Calculated properties

formula & space group & method & elastic constant (C11) [GPa] & elastic constant (C12) [GPa] & elastic constant (C13) [GPa] & elastic constant (C33) [GPa] & elastic constant (C44) [GPa] & elastic constant (C14) [GPa] \\
\hline
LaRh(BO$_{3}$)$_{2}$ & R$\bar{3}$, No. 148 & r2SCAN & 287 & 140 & 126 & 174 & 48.3 & 32.6 \\